compound; symmetry; system; method; remark; result
Nb5WC2N4; Imm2; Ti substituting for Nb (site 1 of 3), 1 in 10; r²SCAN+rVV10; -; density of states within about 0.4 eV of the Fermi energy 0.373 states/eV per atom
Ti4C2AsP; P-6m2; -; HSE06; -; density of states within about 0.4 eV of the Fermi energy 0.432 states/eV per atom
MgRh2NiN; P4/mmm; manganese substitutional on nickel, site fraction 1/6; r2SCAN; -; "density of states within about 0.4 eV of the Fermi energy 0.634 states/eV per atom; spin polarization near EF 3.60 %; net spin magnetisation per cell 1.856 μ_B; largest single-site spin moment (m_max) 3.196 μ_B"
Sn3Ge2SiC2; Pm; -; vdW-DF2; -; density of states within about 0.4 eV of the Fermi energy 0.250 states/eV per atom
PtPd3Al3Ge; R3; neutral oxygen interstitial, 32-atom supercell; TM; -; density of states within about 0.4 eV of the Fermi energy 0.195 states/eV per atom
Hf3TiC2N2; C2/m; neutral C vacancy (next to 6 Hf), 48-atom cell; PBEsol; -; density of states within about 0.4 eV of the Fermi energy 0.265 states/eV per atom
Ni3Ti-type TiPt3; -; sodium substitutional on platinum (site 1 of 2), 8.33% Na-doped; WC; doubtful: the average over energy may be far from the value at the Fermi level itself, and can even change the other way; density of states within about 0.4 eV of the Fermi energy 0.554 states/eV per atom
CoPtZn2; P4/mmm; -; r2SCAN; -; "density of states within about 0.4 eV of the Fermi energy 0.293 states/eV per atom; spin polarization near EF -16.45 %; largest single-site spin moment (m_max) 1.690 μ_B"